Calculations on Ba2ZrTiO6 (Fm-3m) (-1.5% uniaxial strain along [111]) with MACE-MPA-0 (machine-learned potential) yield a strain energy per atom of 2.338 meV/atom and a σ (uniaxial, tension positive) of -3.533 GPa.
Calculations on Mg2HfZrN4 (P2/m) (+2.4% biaxial strain in the (010) plane) with PBEsol yield a strain energy per atom of 16.50 meV/atom and an average in-plane normal stress (+ tensile, − compressive) of 9.653 GPa.
Calculations on Al2AsSb (P3m1) (-1% biaxial strain in the (0001) plane) with r2SCAN+rVV10 yield a strain energy per atom of 2.452 meV/atom and an average in-plane normal stress (+ tensile, − compressive) of -1.519 GPa.
With vdW-DF-cx, we obtain for HRhS2 (Pmn21) (-2% biaxial strain in the (010) plane) a strain energy per atom of 7.364 meV/atom and an average in-plane normal stress (+ tensile, − compressive) of -3.773 GPa.
With r2SCAN+D3(BJ), we obtain for InAl2B2As5 (R3m) (+1.12% shear strain between [11-20] and [0001]) a strain energy per atom of 0.326 meV/atom and a shear stress component of 0.467 GPa.
Calculations on c-boron nitride (+1.2% uniaxial strain along [001]) with TM yield a strain energy per atom of 1.801 meV/atom and a σ (uniaxial, tension positive) of 8.678 GPa.
Calculations on aluminum antimonide (AlSb) (-3.6% biaxial strain in the (001) plane, other dimensions held) with PET-MAD-S 1.6 (machine-learned potential) yield a strain energy per atom of 29.04 meV/atom and an average in-plane normal stress (+ tensile, − compressive) of -4.675 GPa.
With PET-MAD-S 1.6 (machine-learned potential), we obtain for cadmoselite (cadmium selenide) (+1.12% shear strain between [1-100] and [0001]) a strain energy per atom of 0.178 meV/atom and a shear stress component of 0.162 GPa.